First-principles data

Calculations on the surface reaction Ru(CO)4_ads → Ru(CO)3_ads + CO_ads on Ru(0001) with an O precoverage of 7.9 × 10¹⁴ atoms/cm² (in-plane cell area 1.02 nm²) with r²SCAN+rVV10//rev-vdW-DF2 (remark: this method puts whole depositions too far uphill) yield a reaction energy E_rxn, non-interacting separate adsorbates of -0.12 eV. Calculations on CHCCHCHCO* dissociation into CCHCHCO* and CH* on Mo(110) with r²SCAN+rVV10//rev-vdW-DF2 (remark: not checked against measurements) yield a reaction energy E_rxn, non-interacting separate adsorbates of -0.27 eV. With RPBE//rev-vdW-DF2, we obtain for the CHNH* → CH* + NH* step on the Ni-terminated (100) facet of δ-Ni2Si, indexed with b < a < c (remark: not checked against measurements) a reaction energy E_rxn, non-interacting separate adsorbates of 0.63 eV. With HSE06-D3(BJ)//r²SCAN+rVV10, we obtain for the reaction [C2H5O]* + HfCl4 → Cl* + [C2H5O]HfCl3 at a full inhibitor layer of ethanol (bound by EtOH + OH* → C2H5O* + H2O; 4.7 per nm²) on amorphous Ta2O5 film surface with an areal OH density of 4.7/nm² (A = 1.27 nm² per cell) (remark: not checked against measurements; one patch of a glass that a learned potential made; the slab has a lower form) a ΔE_rxn (separated reactants → separated products) of 0.05 eV. Calculations on the reaction [C5H7O2]* + MoO2Cl2 → Cl* + [C5H7O2]MoO2Cl* at a full inhibitor layer of acetylacetone (enol) (bound by Hacac → C5H7O2* + ½ H2; 2.7 per nm²) on bare W(110) (1.48 nm² cell) with optB88-vdW//r²SCAN+rVV10 (remark: not checked against measurements) yield a reaction energy from the separated reactants to the adsorbed products of -0.15 eV. Calculations on the reaction Al(CH3CH(CH2)CH3)2(Cp)* → Al(CH3CH(CH2)CH3)(Cp)* + CH3CH(CH2)CH3* on Al-terminated Al3Ti(110) with rev-vdW-DF2 (remark: this method puts whole depositions too far uphill) yield a reaction energy E_rxn, non-interacting separate adsorbates of -0.75 eV. With optB88-vdW//rev-vdW-DF2, we obtain for AlH3F_ads → AlH3_ads + F_ads on aluminum-terminated RuAl(100) (remark: this method puts whole depositions too far uphill) a reaction energy E_rxn, non-interacting separate adsorbates of 0.50 eV. With r²SCAN+rVV10//rev-vdW-DF2, we obtain for the reaction MoO2Cl2* + H* → MoO2Cl* + HCl* on Mo/N-terminated β-Mo2N(001) (remark: this method puts whole depositions too far uphill) a reaction energy E_rxn, non-interacting separate adsorbates of 2.49 eV. Calculations on the reaction MoCl5 → MoCl4* + Cl* at a full inhibitor layer of acetylacetone (enol) (bound by Hacac → C5H7O2* + H*; 2.6 per nm²) on clean C54-TiSi2(001) (A = 1.57 nm² per cell) with optB88-vdW//r²SCAN+rVV10 (remark: not checked against measurements; other bonds change too; the inhibitors move aside, over an unknown barrier; the slab has a lower form) yield a reaction energy from the separated reactants to the adsorbed products of -2.02 eV. With optB88-vdW//r²SCAN+rVV10, we obtain for the reaction NH2* + PhCOOH → C7H5O2* + NH3 (PhCOOH = benzoic acid) on non-crystalline Si3N4 with 4.3 surface NH2 and 4.3 surface NH per square nanometer (A = 1.16 nm² per cell) (remark: not checked against measurements; its edge-sharing tetrahedra may be unusually reactive; one patch of a glass that a learned potential made; the slab has a lower form) a reaction energy from the separated reactants to the adsorbed products of -1.09 eV, a ΔE_rxn (separated reactants → separated products) of -0.74 eV and a ΔE_des (gaseous product) of 0.35 eV. With HSE06-D3(BJ)//r²SCAN+rVV10, we obtain for the reaction O-H* + HfI4 → O-HfI3* + HI on amorphous Al2O3 film surface with an areal OH density of 7.2/nm² (A = 1.11 nm² per cell) (remark: not checked against measurements; one patch of a glass that a learned potential made; other bonds change too; the slab has a lower form) a reaction energy from the separated reactants to the adsorbed products of -1.86 eV, a ΔE_rxn (separated reactants → separated products) of -1.23 eV and a ΔE_des (gaseous product) of 0.63 eV. With ωB97M-V//r²SCAN+rVV10, we obtain for the etch step HCl(g) → Cl (on 2 Sr) + H (on 1 O) (HCl splitting its H-Cl bond, starting over Sr and O) on bare tetragonal SrTiO3(001), SrO-ended (1.21 nm² cell) (remark: not checked against measurements) a ΔE from the separated reactants to the product of -2.73 eV. Calculations on AlH(CH3)(a) → AlH(a) + CH3(a), θ-CuAl2(001), Al termination with optB88-vdW//rev-vdW-DF2 (remark: this method puts whole depositions too far uphill) yield a reaction energy E_rxn, non-interacting separate adsorbates of 0.20 eV. With RPBE//rev-vdW-DF2, we obtain for the reaction SiI3CH2CHCH2* → CH2CHCH2* + SiI3* on Si-terminated IrSi(011) (axes b < a < c) (remark: not checked against measurements) a reaction energy E_rxn, non-interacting separate adsorbates of -1.32 eV. Calculations on the reaction C2H2(g) → C2H2* (addition to dangling bonds; one C atom bonds to each site) at the two atoms of the upper terrace's last dimer (bare Si and bare Si) on rebonded SB steps on clean Si(001)-(2×1) (A = 4.73 nm² per surface cell) with r²SCAN+rVV10 (remark: not checked against measurements; the steps were kept buckled, though a level form with spins is lower in some methods) yield a ΔE_rxn from the separated reactants to the product of -2.99 eV. With rev-vdW-DF2, we obtain for AlHI2(ads) → AlI2(ads) + H(ads) on CoAl(110) with mixed Al/Co termination (remark: this method puts whole depositions too far uphill; an adsorbate has partly split; a bond is so stretched that an adsorbate may be little more than its pieces) a reaction energy E_rxn, non-interacting separate adsorbates of -0.43 eV.